PET-OMAD-S (machine-learned potential) gives Ga3P2As [P3m1, No. 156] a modulus of rigidity (Hill average) of 42.34 GPa, an isotropic Young's modulus in the Voigt–Reuss–Hill (VRH) scheme of 106.5 GPa, an elastic modulus C11 of 138.2 GPa, an elastic modulus C12 of 45.96 GPa, an elastic modulus C13 of 36.02 GPa and an elastic modulus C33 of 147.7 GPa.
MACE-MPA-0 (machine-learned potential) predicts that cubic perovskite CaNbO3 [Pm-3m, No. 221] has a modulus of rigidity (Hill average) of 65.92 GPa, an isotropic Young's modulus in the Voigt–Reuss–Hill (VRH) scheme of 177.4 GPa, an elastic modulus C11 of 376.2 GPa, an elastic modulus C12 of 99.12 GPa, an elastic modulus C44 of 38.05 GPa and a polycrystalline Poisson's ratio ν (Hill average) of 0.346.
DFT-PBE predicts that ordered Ga0.5Al0.5P [P-4m2, No. 115] has a modulus of rigidity (Hill average) of 49.02 GPa, an isotropic Young's modulus in the Voigt–Reuss–Hill (VRH) scheme of 122.0 GPa, an elastic modulus C11 of 153.9 GPa, an elastic modulus C12 of 28.25 GPa and an elastic modulus C13 of 56.63 GPa.
PET-OMat-S (machine-learned potential) predicts that Cd3SeTe2 [Imm2, No. 44] (in the unit cell of Hg3SeTe2) has a modulus of rigidity (Hill average) of 14.14 GPa, an isotropic Young's modulus in the Voigt–Reuss–Hill (VRH) scheme of 37.17 GPa, a polycrystalline Poisson's ratio ν (Hill average) of 0.315, a polycrystalline longitudinal sound velocity of 3.130 km/s, a transverse wave speed cT in a polycrystalline solid of 1.628 km/s and a Debye temperature from elastic constants of 166.1 K.